compound & system & functional & remark & mean length of the bonds involved in the stretch [Å] & Cartesian force constant of the bonded pair projected onto the bond axis [eV/Å²] \\
\hline
α-cristobalite SiO2(101) with 4.9 single silanols per nm² & band of the C-C stretch of CH bonded to two C and Zr (the lower in wavenumber of 2 such; one mode per cell) at the reacting site after the step O-SiMe3* + ZrCp(NMe2)3 → O-Zr(C5H5)(NMe2)2* + SiMe3(NMe2) (earlier: SiMe3(NMe2) binds at O-H and loses NMe2 as HNMe2), 1.6 nm² cell & r2SCAN+rVV10 & the product may have lower forms & 1.415 & 29.0 \\